Crystal, Space group, System, Functional, Remark, Result
one Se atom on free-standing graphene with a 21.8° tilt boundary of pentagons and heptagons, -, -, rev-vdW-DF2 on r²SCAN+rVV10 geometries, barely checked against measurements, "E_ads at the preferred site (vs. isolated atom, > 0 if bound) 1.12 eV"
one F atom on suspended monolayer hexagonal BN with a 21.8° tilt boundary composed of pentagon and heptagon rings that has B–B bonds, -, "the relaxed defect's two sides differ, and one is called the upper", HSE06-D3(BJ) on r²SCAN+rVV10 geometries, barely checked against measurements, "E_ads at the preferred site (vs. isolated atom, > 0 if bound) 3.11 eV; adsorption energy referenced to ½ F2, at the deepest site -2.35 eV; energy of the most stable site referenced to the pristine-sheet adatom -2.02 eV"
Mo (molybdenum), Im-3m, "complex formed by two interstitial oxygen atoms, 108-site supercell, 2.30 Å apart, sharing 2 host neighbours, each O beside 4 Mo", r²SCAN, "not checked against measurements; the interaction reaches far, so further shells and periodic images may matter", Eb (positive if bound) 0.944 eV
Cu (copper), Fm-3m, "substitutional Ag-S pair (both on Cu sites), 108-site supercell, 4.38 Å apart, on lattice sites 4.37 Å apart, sharing 2 host neighbours", RPBE on rescaled r²SCAN geometries, the same calculation in r2SCAN missed its lab check on indium's pairs in Cu and Ag, Eb (positive if bound) 0.007 eV
Rh (rhodium), Fm-3m, "Cu_Rh-O_i pair, 108-site supercell, 4.20 Å apart, sharing 1 host neighbour, O beside 4 Rh", r²SCAN, not checked against measurements, Eb (positive if bound) 0.057 eV
CuAl2, I4/mcm, "Mn-O pair (Mn on Cu's site and interstitial O), θ phase structure, 96-site supercell", PBEsol on rescaled r²SCAN geometries, not checked against measurements; the functionals find different magnetic states, maximum binding energy among the configurations examined (attraction positive) 0.105 eV
ruthenium (Ru), "P6₃/mmc, #194", "Si-F complex (substitutional Si and off-center substitutional F on two Ru sites), 3.46 Å pair in a 96-site cell, parent sites 3.79 Å apart, 2 host atoms common to both first shells, F–Ru coordination number 3", r²SCAN, "this method missed its lab check on indium's pairs in Cu and Ag; may include binding to the vacancy beside F; the interaction reaches far, so further shells and periodic images may matter", Eb (positive if bound) -0.024 eV
Al, Fm-3m, "Mn-Ti pair (Mn on Al's site and Ti on Al's site), 108-site supercell, 3.92 Å apart, on lattice sites 3.99 Å apart, sharing 4 host neighbours", r²SCAN, this method missed its lab check on indium's pairs in Cu and Ag; may not be converged with the k-mesh, Eb (positive if bound) 0.039 eV
NiSi (nickel monosilicide), Pnma, "Pt_Ni–C_Ni pair (with C off-center), MnP type structure, 96-site supercell, 3.47 Å apart, on lattice sites 3.34 Å apart, sharing 1 host neighbour, C beside 4 Si and 1 Ni", PBEsol on rescaled r²SCAN geometries, "not checked against measurements; may include binding to the vacancy beside C; the interaction reaches far, so further shells and periodic images may matter", Eb (positive if bound) 0.097 eV
one S atom on free-standing graphene with a V6 pore formed by removing one hexagonal ring, -, -, RPBE-D3(0) on r²SCAN+rVV10 geometries, barely checked against measurements, "E_ads at the preferred site (vs. isolated atom, > 0 if bound) 7.37 eV; energy of the most stable site referenced to the pristine-sheet adatom -6.76 eV"
atomic hydrogen (one atom) on a freestanding monolayer h-BN nanosheet with a single N-site vacancy, -, "the relaxed defect's two sides differ, and one is called the upper", HSE06-D3(BJ) on r²SCAN+rVV10 geometries, barely checked against measurements, "E_ads at the preferred site (vs. isolated atom, > 0 if bound) 4.08 eV; adsorption energy referenced to ½ H2, at the deepest site -1.82 eV; energy of the most stable site referenced to the pristine-sheet adatom -4.05 eV"
one Sc atom on free-standing monolayer 1T-PtS2 with one S vacancy in the upper face, -, -, rev-vdW-DF2 on r²SCAN+rVV10 geometries, "the same calculation in r2SCAN+rVV10 missed its lab check; at its deepest site the atom has taken the place of one Pt, which it pushed off; a lower state that displaces an atom of the sheet isn't counted", "E_bind at the most favourable binding site, free-atom reference, positive when bound 6.00 eV; most favourable site energy, adatom on the perfect sheet taken as zero -1.66 eV"
"one Cr atom on free-standing pristine graphene, at 2% biaxial tension", -, -, rev-vdW-DF2 on r²SCAN+rVV10 geometries, the same calculation in r2SCAN+rVV10 missed its lab check, "E_bind at the most favourable binding site, free-atom reference, positive when bound 0.50 eV; ETS (through-sheet penetration, free atom = 0) 6.50 eV"
"Sr single atom on pristine 1T-phase HfS2 monolayer, free-standing", -, -, RPBE on r²SCAN+rVV10 geometries, the same calculation in r2SCAN+rVV10 missed its lab check, "E_bind at the most favourable binding site, free-atom reference, positive when bound 2.90 eV"
single Ga atom on unsupported 1H-phase MoSe2 monolayer with one Mo atom removed, -, -, r²SCAN+rVV10, this method missed its lab check, "E_bind at the most favourable binding site, free-atom reference, positive when bound 5.25 eV; adsorption energy at the most stable site relative to bulk Ga, negative if more stable than the bulk -2.22 eV; most favourable site energy, adatom on the perfect sheet taken as zero -4.01 eV"
"lone strontium atom on a free-standing one-layer 1T-ZrS2 membrane with two S vacancies, one in each face and as near each other as possible", -, -, r²SCAN+rVV10, this method missed its lab check; includes a lasting relaxation of the sheet; the empty opening is metastable, "E_bind at the most favourable binding site, free-atom reference, positive when bound 3.76 eV; ETS (through-sheet penetration, free atom = 0) -2.14 eV; adsorption energy at the most stable site relative to bulk Sr, negative if more stable than the bulk -1.78 eV; relative energy of the pass-through transition state (zero: Sr atom in its bulk) -0.17 eV; most favourable site energy, adatom on the perfect sheet taken as zero 0.38 eV; energy of the penetration transition state referenced to the adatom on the pristine sheet 2.00 eV"